DFT results

| Crystal | Space group | Method | K0 [GPa] |
|---|---|---|---|
| ordered Ba0.5Sr0.5Ir2Ge2 | Cmmm | r²SCAN | 82 |
| Zr4RuPd | P4/mmm | GGA-PBEsol | 142 |
| ordered MgSn0.5Si0.5P2 | I-4 | PET-OMat-S (machine-learned potential) | 63 |
| ordered CuAl0.5Ga0.5I4 | C2 | PET-MAD-S 1.6 (machine-learned potential) | 11 |
| NbAu2 | I4/mmm | GGA-PBEsol | 187 |
| Pt2CdGa | P4/mmm | HSE | 166 |
| AuCu2Zn | I4/mmm | GGA-PBEsol | 155 |
| Sc3HfAl2C2 | P3m1 | GGA-PBEsol | 103 |
| Sr2CuO2Br | R-3m | GGA-PBEsol | 53 |
| ordered AlSi0.25Ge0.75P | Cm | HSE | 85 |
| ordered Ge0.25Sn0.75O2 | C2/m | r²SCAN | 216 |
| LiHgSeI | R3m | PET-OMat-S (machine-learned potential) | 25 |
| In2AlGaS4 | I-42m | HSE | 37 |
| ScYN2 | P4/nmm | PET-OMAD-S (machine-learned potential) | 177 |
| LaRhF6 | R-3 | GGA-PBEsol | 7 |
| FePbF6 | R-3 | PET-OMat-S (machine-learned potential) | 12 |